Within r2SCAN, cubic Cs2PbGeCl6 (Fm-3m, #225) (remark: doubtful: it includes the strain energy of another functional's geometry) is found to have a formation enthalpy of -1.64 eV atom⁻¹.
Within LDA, a (110)-oriented tetragonal V2MnFe surface (P4/mmm, #123) (8.0 Å thick film) is found to have an average DOS within approximately ±0.2 eV of the Fermi level of 0.951 states/eV per atom and a largest atomic spin magnetic moment of 0.001 Bohr magnetons.
rhombohedral Mg2TiGeO6 (R3, #146) was studied in HSE03, where its calculated widest gap in the density of states around EF equals 4.768 eV and its calculated E_LUMO − E_HOMO equals 4.768 eV.
rhombohedral ordered In0.5Ga0.5S (R3m, #160) was studied in LDA, where its wavenumber of the lowest-lying optical phonon at the Brillouin zone centre (negative if imaginary) equals 56.73 cm^-1.